Simulation summary

At the DFT-PBEsol level, ZnHg7SSe7 [P3m1] shows a formation energy from the elements of -0.2 eV per atom. According to MS0, ordered Na0.5Li1.5SnO3 [P1] (remark: doubtful: it includes the strain energy of another functional's geometry) has a formation energy from the elements of -1.9 eV per atom. According to MACE-MPA-0 (machine-learned potential), CdGa2PbAs4 [I-42m] has a formation energy from the elements of -0.1 eV per atom. According to DFT-PBEsol, Au3Si (gold silicide) [P6_3/mmc] has a formation energy from the elements of 0.1 eV per atom. At the PET-OMAD-S (machine-learned potential) level, HfPd2Cu intermetallic [P4/mmm] shows a formation energy from the elements of -0.6 eV per atom. At the SOGGA11 level, MgPtPd2 intermetallic [P4/mmm] shows a formation energy from the elements of -0.5 eV per atom. According to DFT-PBEsol, CsKPdI4 [Pmmm] has a formation energy from the elements of -1.1 eV per atom. At the DFT-PBEsol level, Ga2AlAsSeS2 [Cm] shows a formation energy from the elements of -0.6 eV per atom. At the r²SCAN+rVV10 level, Hf2AgGa intermetallic [Fm-3m] shows a formation energy from the elements of -0.2 eV per atom. According to DFT-PBEsol, La2PtPdP2 [P-6m2] has a formation energy from the elements of -1.4 eV per atom. At the OFR2 level, HfRhCo4 intermetallic [F-43m] (remark: doubtful: it includes the strain energy of another functional's geometry) shows a formation energy from the elements of -0.3 eV per atom. At the PET-OMat-S (machine-learned potential) level, ZrTiC (zirconium titanium carbide) [P-62m] shows a formation energy from the elements of -0.3 eV per atom. According to DFT-HSE06, Cd5SnS4Te2 [P3m1] has a formation energy from the elements of -0.5 eV per atom. According to r²SCAN+D3(BJ), MgCu5 intermetallic [P-62m] has a formation energy from the elements of 0.0 eV per atom. At the DFT-r2SCAN level, CsKTeBr4I2 [I-4m2] shows a formation energy from the elements of -1.2 eV per atom. According to DFT (LDA), Mo6Sn2O (molybdenum tin oxide) [P-3m1] (remark: doubtful: it includes the strain energy of another functional's geometry) has a formation energy from the elements of -0.1 eV per atom.